r²SCAN run on fluorine-containing Σ75 asymmetric boundary (3 -4 0)/(2 -11 10) (52.2° misorientation) in RuAl (CsCl type), lowest arrangement found, 3.0 solute atoms per nm² (remark: the solute changed the boundary's structure; without spin, though a magnetic state lies lower) finished: nearest-neighbor F-Al distance (shortest) = 1.75 Å, ⟨q_Bader⟩ of solute F = -0.99 e, mean Voronoi cell volume of solute F = 15.1 Å^3
r²SCAN run on Al (space group Fm-3m), Mn-F complex (substitutional Mn and off-center substitutional F on two Al sites), 108-site supercell, 3.41 Å apart, on lattice sites 3.99 Å apart, sharing 2 host neighbours, F beside 3 Al finished: shortest F-Al interatomic distance = 1.92 Å, F off-site displacement = 1.53 Å